Q: What does PBEsol give for a neutral Mg vacancy (next to 3 Ga, 1 Mg and 12 Zn) in Mg3Zn8Ga (Cm) (36-atom cell)?
A: The mean outward shift of the defect site's first shell of neighbours is -0.062 Å and the largest shift of a host atom is 0.260 Å.

Task: estimate the r2SCAN result for a neutral Ru vacancy in LiSr3Ru2O9 (P-3) (45-atom cell).
Answer: mean outward shift of the defect site's first shell of neighbours 0.204 Å and largest shift of a host atom 0.400 Å

Q: What does r2SCAN give for a neutral Zr vacancy in HfZrNbN3 (P-6m2) (48-atom cell)?
A: The mean outward shift of the defect site's first shell of neighbours is 0.071 Å and the largest shift of a host atom is 0.077 Å.

Q: What does r2SCAN give for a neutral La vacancy in LaInOSe2 (Aem2) (30-atom cell)?
A: The mean outward shift of the defect site's first shell of neighbours is 0.180 Å and the largest shift of a host atom is 1.630 Å.